[r2SCAN ΔSCF] amorphous 2:3:1 indium-gallium-zinc oxide, Zn atom (neighbours O at 1.89, 1.95, 1.98 and 2.30 Å; nearest metal Ga at 3.00 Å), defect-free quenched configuration #5 (remark: not checked against measurements; a learned potential made the glass): Zn 2p core-level shift (CLS) from the mean Zn binding energy in the pristine film = -0.10 eV